First-principles data

Crystal & Case & Functional & Remark & Harmonic wavenumber (intensity-weighted mean) [cm-1] \\
\hline
OH-terminated α-cristobalite SiO$_2$(101) with 4.9 single Si-OH groups per nm² & band of the C-H stretch of CH bonded to two C and Hf (5 modes per cell) at the reacting site after the step O-H* + HfCp(NMe2)3 → O-Hf(C5H5)(NMe2)2* + HNMe2, 1.6 nm² cell & DFT (PBEsol) & such values missed their lab check in r2SCAN+rVV10; the product may have lower forms & 3146 \\
2×1-reconstructed (100) face of silicon with one hydrogen atom chemisorbed on every dimer atom & band of the Si-H stretch of SiH bonded to three Si (4 modes per cell) at the reacting site after the step Si-H* + MoCl5 → Si-MoCl4* + HCl, 1.2 nm² cell & rev-vdW-DF2 & the product may have lower forms & 2106 \\